First-principles data

The etch step (*O)3SiF + HF(g) → (*O)2SiF2 + *OH (HF breaking the Si-O back bond) on α-quartz SiO2(10-10) with a vicinal silanol density of 7.6 nm⁻² (supercell cross-section 1.31 nm²) was studied in RPBE//r2SCAN+rVV10 (remark: r2SCAN+rVV10 missed its lab check on barriers; a lower path may exist), where its energy barrier from the adsorbed reactants to the transition state equals 2.07 eV, its transition-state energy minus the sum of the isolated reactant energies equals 1.78 eV and its activation energy of the reverse reaction equals 1.88 eV.